Crystal  Space group  Case  Method  Remark  Effective mass of electrons [m_0]
ZnSbTe2Cl  C2/m, No. 12  -  HISS  -  0.26
AgAlSTe  I2_12_12_1, No. 24  -  r2SCAN  -  0.22
NbSe2IBr  P-1, No. 2  2D slab, 4L  rVV10  -  0.90
BaTiS4  C2/c  -  r²SCAN+D3(BJ)  doubtful  2.53
SrAg2GeS4  Pmn2_1, No. 31  -  r²SCAN+rVV10  doubtful: it relaxed to a cell whose proportions differ from the given one's by over 8%  0.22
Mg4MnSTe4  I-4  -  PBEsol  doubtful  1.80
W3Mo2S7Se3  Cm, No. 8  2D slab, number of layers: 1  HSE06+D3(BJ)  -  0.36
In8Al4P6SbAs5  Cm, No. 8  -  r2SCAN  -  0.08
Li3CuCl4  R3m, No. 160  -  HLE16  -  0.70
BaSrCu2O8  P1  -  EV93  -  2.51
BaScCuSe3  P2_1/m, No. 11  -  TM  -  0.54
CsK2At3  P-3m1  -  r2SCAN  -  0.29
Hf3Zr2S2Se8  Cm, No. 8  -  HSE06+D3(BJ)  doubtful  0.54
Mo3WOs2Te8  P1, No. 1  -  PBEsol  doubtful: the gap is so narrow that the bands may be inverted  0.65
Rb3KNa2Li2Te4  Fmm2  -  PBEsol  -  0.22
ScBiSb2Se6  Cm, No. 8  2D slab, number of layers: 1  HSE06+D3  -  0.20